Simulation summary

Compound	System	Functional	Remark	Result
amorphous gallium zinc oxide with an atomic Ga:Zn ratio of 1:2	O atom (bonded to 2 Ga and 1 Zn; 2.87 Å from the defect) at interstitial H (charge -1; as a hydroxyl; nearest metals Zn at 2.5 Å, Ga at 2.5 Å, Zn at 2.6 Å, Zn at 2.7 Å and Zn at 3.0 Å)	r2SCAN	not checked against measurements; a learned potential made the glass; metals trap two of the electrons, and in HSE06 such forms are almost never as stable as charge +1; includes a lasting rearrangement of the glass; without the cell's charged background, about 0.2 eV higher per unit of positive charge; with the core hole its sign may differ	initial-state ΔBE(O 1s) vs. the O mean in the defect-free film 0.10 eV; initial-state O 1s core-level shift (CLS) from the same atom's binding energy in the pristine structure -0.26 eV
amorphous gallium zinc oxide with an atomic Ga:Zn ratio of 1:5	O atom (bonded to 1 Ga and 2 Zn; 3.62 Å from the defect) at an O vacancy holding one H (charge -1; as H on metal; the missing O was bonded to 1 Ga and 3 Zn; nearest metals Ga at 1.6 Å, Zn at 1.8 Å, Zn at 2.1 Å, Zn at 2.7 Å and Ga at 3.2 Å)	r2SCAN	not checked against measurements; a learned potential made the glass; metals trap two of the electrons, and in HSE06 such forms are almost never as stable as charge +1; without the cell's charged background, about 0.2 eV higher per unit of positive charge; with the core hole its sign may differ	initial-state ΔBE(O 1s) vs. the O mean in the defect-free film -0.26 eV; initial-state O 1s core-level shift (CLS) from the same atom's binding energy in the pristine structure -0.07 eV
amorphous Ga2O3	O atom (bonded to 3 Ga; 2.23 Å from the defect) at an O vacancy (charge +2; the missing O was bonded to 3 Ga; nearest metals Ga at 2.2 Å, Ga at 2.5 Å, Ga at 2.5 Å, Ga at 3.0 Å and Ga at 3.6 Å)	r2SCAN	not checked against measurements; a learned potential made the glass; without the cell's charged background, about 0.2 eV higher per unit of positive charge; with the core hole its sign may differ	initial-state ΔBE(O 1s) vs. the O mean in the defect-free film 0.81 eV; initial-state O 1s core-level shift (CLS) from the same atom's binding energy in the pristine structure 0.68 eV
amorphous indium gallium zinc oxide with an atomic ratio of In:Ga:Zn = 2:3:1	O atom (bonded to 1 In and 2 Ga; 3.01 Å from the defect) at interstitial H (charge -1; as a hydroxyl; nearest metals Ga at 2.1 Å, Ga at 2.3 Å, In at 2.4 Å, Zn at 2.7 Å and Zn at 3.2 Å)	r2SCAN	not checked against measurements; a learned potential made the glass; the structure isn't a minimum in HSE06; metals trap two of the electrons, and in HSE06 such forms are almost never as stable as charge +1; without the cell's charged background, about 0.2 eV higher per unit of positive charge; with the core hole its sign may differ	initial-state ΔBE(O 1s) vs. the O mean in the defect-free film 0.46 eV; initial-state O 1s core-level shift (CLS) from the same atom's binding energy in the pristine structure 0.07 eV
amorphous indium gallium zinc oxide with an atomic ratio of In:Ga:Zn = 1:3:6	O atom (bonded to 2 Ga and 1 Zn; 1.85 Å from the defect) at interstitial H (charge +1; as a hydroxyl; nearest metals Zn at 2.4 Å, Zn at 2.4 Å, Zn at 2.5 Å, In at 2.8 Å and Ga at 2.8 Å)	r2SCAN	not checked against measurements; a learned potential made the glass; includes a lasting rearrangement of the glass; without the cell's charged background, about 0.2 eV higher per unit of positive charge; with the core hole its sign may differ	initial-state ΔBE(O 1s) vs. the O mean in the defect-free film -0.30 eV; initial-state O 1s core-level shift (CLS) from the same atom's binding energy in the pristine structure -0.11 eV
amorphous indium gallium zinc oxide with an atomic ratio of In:Ga:Zn = 2:1:3	O atom (bonded to 1 In and 2 Zn; to 1 In and 3 Zn without the defect; 3.09 Å from the defect) at an O vacancy holding two H (charge 0; as two H on metals; the missing O was bonded to 2 In and 2 Zn; nearest metals In at 2.2 Å, In at 2.2 Å, Zn at 2.4 Å, Zn at 3.1 Å and Zn at 3.1 Å)	r2SCAN	not checked against measurements; a learned potential made the glass; with the core hole its sign may differ	initial-state ΔBE(O 1s) vs. the O mean in the defect-free film -0.47 eV; initial-state O 1s core-level shift (CLS) from the same atom's binding energy in the pristine structure -0.32 eV
amorphous gallium zinc oxide with an atomic Ga:Zn ratio of 5:1	O atom (bonded to 3 Ga; to 2 Ga and 1 Zn without the defect; 3.83 Å from the defect) at an O vacancy holding one H (charge -1; as H on metal; the missing O was bonded to 2 Ga and 1 Zn; nearest metals Ga at 1.4 Å, Ga at 1.8 Å, Zn at 2.8 Å, Ga at 3.2 Å and Ga at 3.3 Å)	r2SCAN	not checked against measurements; a learned potential made the glass; metals trap two of the electrons; without the cell's charged background, about 0.2 eV higher per unit of positive charge; with the core hole its sign may differ	initial-state ΔBE(O 1s) vs. the O mean in the defect-free film -0.53 eV; initial-state O 1s core-level shift (CLS) from the same atom's binding energy in the pristine structure -0.54 eV
amorphous In2O3	O atom (bonded to 4 In; 2.76 Å from the defect) at interstitial H (charge -1; as a hydroxyl; nearest metals In at 2.4 Å, In at 2.5 Å, In at 2.7 Å, In at 2.9 Å and In at 2.9 Å)	r2SCAN	not checked against measurements; a learned potential made the glass; it may ionize in a larger cell; metals trap two of the electrons, and in HSE06 such forms are almost never as stable as charge +1; includes a lasting rearrangement of the glass; without the cell's charged background, about 0.2 eV higher per unit of positive charge; with the core hole its sign may differ	initial-state ΔBE(O 1s) vs. the O mean in the defect-free film 0.21 eV; initial-state O 1s core-level shift (CLS) from the same atom's binding energy in the pristine structure 0.06 eV
amorphous InGaZnO4	O atom (bonded to 2 In and 2 Ga; 3.61 Å from the defect) at an O vacancy with one H 3.5 Å away (charge -1; as H on metal; the missing O was bonded to 3 In and 1 Ga; the metals nearest to the vacant site are In at 1.6 Å, In at 1.8 Å, In at 2.2 Å, Zn at 3.5 Å and Ga at 3.6 Å)	r2SCAN	not checked against measurements; a learned potential made the glass; metals trap two of the electrons, and in HSE06 such forms are almost never as stable as charge +1; without the cell's charged background, about 0.2 eV higher per unit of positive charge; with the core hole its sign may differ	initial-state ΔBE(O 1s) vs. the O mean in the defect-free film -0.07 eV; initial-state O 1s core-level shift (CLS) from the same atom's binding energy in the pristine structure -0.26 eV
amorphous indium gallium oxide with an atomic In:Ga ratio of 1:5	O atom (bonded to 3 Ga; 3.11 Å from the defect) at interstitial H (charge -1; as a hydroxyl; nearest metals Ga at 2.3 Å, Ga at 2.6 Å, In at 2.7 Å, Ga at 2.8 Å and Ga at 3.1 Å)	r2SCAN	not checked against measurements; a learned potential made the glass; metals trap two of the electrons, and in HSE06 such forms are almost never as stable as charge +1; without the cell's charged background, about 0.2 eV higher per unit of positive charge; with the core hole its sign may differ	initial-state ΔBE(O 1s) vs. the O mean in the defect-free film -0.13 eV; initial-state O 1s core-level shift (CLS) from the same atom's binding energy in the pristine structure -0.02 eV
amorphous indium gallium zinc oxide with an atomic ratio of In:Ga:Zn = 2:1:2	O atom (bonded to 1 In, 1 Ga and 1 Zn; 3.19 Å from the defect) at two interstitial H from a split H2 (charge 0; as one H on metal and a hydroxyl; the metals nearest to either H are In at 1.9 Å, Zn at 2.4 Å, Zn at 2.4 Å, Zn at 2.5 Å and Zn at 2.5 Å)	r2SCAN	not checked against measurements; a learned potential made the glass; with the core hole its sign may differ	initial-state ΔBE(O 1s) vs. the O mean in the defect-free film -0.12 eV; initial-state O 1s core-level shift (CLS) from the same atom's binding energy in the pristine structure 0.02 eV
amorphous indium gallium oxide with an atomic In:Ga ratio of 1:2	O atom (bonded to 1 In and 2 Ga; to 2 In and 2 Ga without the defect; 3.26 Å from the defect) at interstitial H (charge -1; as a hydroxyl; nearest metals Ga at 2.5 Å, In at 2.6 Å, Ga at 2.8 Å, In at 2.9 Å and Ga at 2.9 Å)	r2SCAN	not checked against measurements; a learned potential made the glass; metals trap two of the electrons, and in HSE06 such forms are almost never as stable as charge +1; includes a lasting rearrangement of the glass; without the cell's charged background, about 0.2 eV higher per unit of positive charge; with the core hole its sign may differ	initial-state ΔBE(O 1s) vs. the O mean in the defect-free film 0.18 eV; initial-state O 1s core-level shift (CLS) from the same atom's binding energy in the pristine structure -0.27 eV
amorphous indium gallium oxide with an atomic In:Ga ratio of 2:1	O atom (bonded to 3 In and 1 Ga; 3.64 Å from the defect) at an O vacancy (charge +2; the missing O was bonded to 4 In; nearest metals In at 2.2 Å, In at 2.3 Å, In at 2.3 Å, In at 2.5 Å and In at 3.6 Å)	r2SCAN	not checked against measurements; a learned potential made the glass; without the cell's charged background, about 0.2 eV higher per unit of positive charge; with the core hole its sign may differ	initial-state ΔBE(O 1s) vs. the O mean in the defect-free film -0.06 eV; initial-state O 1s core-level shift (CLS) from the same atom's binding energy in the pristine structure 0.23 eV
amorphous In-Zn oxide (In:Zn = 1:3)	O atom (bonded to 1 In and 3 Zn; 2.81 Å from the defect) at interstitial H (charge -1; as a hydroxyl; nearest metals In at 2.6 Å, Zn at 2.7 Å, In at 2.7 Å, Zn at 2.9 Å and Zn at 2.9 Å)	r2SCAN	not checked against measurements; a learned potential made the glass; it may ionize in a larger cell; metals trap two of the electrons, and in HSE06 such forms are almost never as stable as charge +1; includes a lasting rearrangement of the glass; without the cell's charged background, about 0.2 eV higher per unit of positive charge; with the core hole its sign may differ	initial-state ΔBE(O 1s) vs. the O mean in the defect-free film -0.46 eV; initial-state O 1s core-level shift (CLS) from the same atom's binding energy in the pristine structure -0.07 eV
amorphous indium gallium zinc oxide with an atomic ratio of In:Ga:Zn = 3:2:1	O atom (bonded to 1 Ga and 3 Zn; 3.93 Å from the defect) at interstitial H (charge -1; as H on metal; nearest metals Zn at 1.7 Å, Zn at 1.8 Å, Ga at 3.1 Å, Zn at 3.1 Å and Ga at 3.2 Å)	r2SCAN	not checked against measurements; a learned potential made the glass; usually not the lowest form at this charge; without the cell's charged background, about 0.2 eV higher per unit of positive charge; with the core hole its sign may differ	initial-state ΔBE(O 1s) vs. the O mean in the defect-free film -0.14 eV; initial-state O 1s core-level shift (CLS) from the same atom's binding energy in the pristine structure -0.13 eV
amorphous In-Zn oxide (In:Zn = 2:1)	O atom (bonded to 3 In and 1 Zn; 3.72 Å from the defect) at two interstitial H from a split H2 (charge 0; as one H on metal and a hydroxyl; the metals nearest to either H are Zn at 1.8 Å, In at 2.0 Å, Zn at 2.5 Å, In at 2.6 Å and In at 2.6 Å)	r2SCAN	not checked against measurements; a learned potential made the glass; with the core hole its sign may differ	initial-state ΔBE(O 1s) vs. the O mean in the defect-free film -0.20 eV; initial-state O 1s core-level shift (CLS) from the same atom's binding energy in the pristine structure 0.06 eV
amorphous indium zinc oxide with an atomic In:Zn ratio of 1:2	O atom (bonded to 2 In and 2 Zn; 3.61 Å from the defect) at an O vacancy holding two H (charge +2; as one H on metal and a hydroxyl; the missing O was bonded to 2 In and 2 Zn; nearest metals In at 2.1 Å, Zn at 2.1 Å, Zn at 2.4 Å, In at 2.8 Å and Zn at 3.0 Å)	r2SCAN	not checked against measurements; a learned potential made the glass; without the cell's charged background, about 0.2 eV higher per unit of positive charge; with the core hole its sign may differ	initial-state ΔBE(O 1s) vs. the O mean in the defect-free film -0.07 eV; initial-state O 1s core-level shift (CLS) from the same atom's binding energy in the pristine structure 0.29 eV
amorphous indium gallium oxide with an atomic In:Ga ratio of 3:1	O atom (bonded to 2 In and 2 Ga; 2.95 Å from the defect) at interstitial H (charge -1; as a hydroxyl; nearest metals Ga at 2.3 Å, Ga at 2.4 Å, In at 2.8 Å, In at 3.0 Å and In at 3.1 Å)	r2SCAN	not checked against measurements; a learned potential made the glass; it may ionize in a larger cell; metals trap two of the electrons, and in HSE06 such forms are almost never as stable as charge +1; without the cell's charged background, about 0.2 eV higher per unit of positive charge; with the core hole its sign may differ	initial-state ΔBE(O 1s) vs. the O mean in the defect-free film 0.56 eV; initial-state O 1s core-level shift (CLS) from the same atom's binding energy in the pristine structure -0.11 eV
amorphous indium gallium zinc oxide with an atomic ratio of In:Ga:Zn = 2:1:1	O atom (bonded to 2 In and 1 Ga; 3.04 Å from the defect) at an O vacancy holding one H (charge -1; as H on metal; the missing O was bonded to 1 In, 2 Ga and 1 Zn; nearest metals Ga at 1.6 Å, Ga at 1.6 Å, Zn at 2.1 Å, In at 2.1 Å and In at 3.7 Å)	r2SCAN	not checked against measurements; a learned potential made the glass; it may ionize in a larger cell; metals trap two of the electrons, and in HSE06 such forms are almost never as stable as charge +1; without the cell's charged background, about 0.2 eV higher per unit of positive charge; with the core hole its sign may differ	initial-state ΔBE(O 1s) vs. the O mean in the defect-free film -0.38 eV; initial-state O 1s core-level shift (CLS) from the same atom's binding energy in the pristine structure 0.07 eV
amorphous indium gallium zinc oxide with an atomic ratio of In:Ga:Zn = 1:3:2	O atom (bonded to 1 In and 2 Ga; 3.74 Å from the defect) (the higher in shift of 2 such) at interstitial H (charge +1; as a hydroxyl; nearest metals Ga at 2.4 Å, In at 2.5 Å, In at 2.5 Å, Zn at 2.7 Å and Ga at 2.9 Å)	r2SCAN	not checked against measurements; a learned potential made the glass; without the cell's charged background, about 0.2 eV higher per unit of positive charge; with the core hole its sign may differ	initial-state ΔBE(O 1s) vs. the O mean in the defect-free film 0.51 eV; initial-state O 1s core-level shift (CLS) from the same atom's binding energy in the pristine structure 0.19 eV
amorphous indium gallium zinc oxide with an atomic ratio of In:Ga:Zn = 5:1:3	O atom (bonded to 3 In and 1 Zn; 2.75 Å from the defect) (the higher in shift of 2 such) at an O vacancy with one H 2.5 Å away (charge -1; as H on metal; the missing O was bonded to 2 In, 1 Ga and 1 Zn; the metals nearest to the vacant site are In at 1.8 Å, In at 1.9 Å, In at 2.7 Å, In at 3.3 Å and Ga at 3.6 Å)	r2SCAN	not checked against measurements; a learned potential made the glass; it may ionize in a larger cell; metals trap two of the electrons, and in HSE06 such forms are almost never as stable as charge +1; without the cell's charged background, about 0.2 eV higher per unit of positive charge; with the core hole its sign may differ	initial-state ΔBE(O 1s) vs. the O mean in the defect-free film 0.40 eV; initial-state O 1s core-level shift (CLS) from the same atom's binding energy in the pristine structure -0.03 eV
amorphous In-Zn oxide (In:Zn = 1:5)	O atom (bonded to 1 In and 2 Zn; 3.16 Å from the defect) at an O vacancy holding one H (charge -1; as H on metal; the missing O was bonded to 2 In and 2 Zn; nearest metals Zn at 1.8 Å, Zn at 2.0 Å, In at 2.3 Å, In at 2.7 Å and Zn at 3.4 Å)	r2SCAN	not checked against measurements; a learned potential made the glass; it may ionize in a larger cell; metals trap two of the electrons, and in HSE06 such forms are almost never as stable as charge +1; without the cell's charged background, about 0.2 eV higher per unit of positive charge; with the core hole its sign may differ	initial-state ΔBE(O 1s) vs. the O mean in the defect-free film -0.48 eV; initial-state O 1s core-level shift (CLS) from the same atom's binding energy in the pristine structure -0.07 eV
a-HfO2 on a-InGa3Zn2O8	model's only O atom bonded to two Hf, one Ga and one Zn in the amorphous HfO2 in a stack	PBEsol on HSE06 geometries	atoms' shifts narrowly missed their lab check; one small model of the interface	initial-state O 1s BE shift vs. the mean BE inside a-HfO2 0.69 eV
amorphous indium gallium zinc oxide with an atomic ratio of In:Ga:Zn = 10:1:1	O atom (bonded to 2 In and 1 Zn; 3.99 Å from the defect) at an O vacancy holding one H (charge -1; as H on metal; the missing O was bonded to 4 In; nearest metals In at 1.7 Å, In at 1.9 Å, In at 2.6 Å, In at 2.6 Å and In at 4.0 Å)	r2SCAN	not checked against measurements; a learned potential made the glass; it may ionize in a larger cell; metals trap two of the electrons, and in HSE06 such forms are almost never as stable as charge +1; without the cell's charged background, about 0.2 eV higher per unit of positive charge; with the core hole its sign may differ	initial-state ΔBE(O 1s) vs. the O mean in the defect-free film 0.03 eV; initial-state O 1s core-level shift (CLS) from the same atom's binding energy in the pristine structure 0.01 eV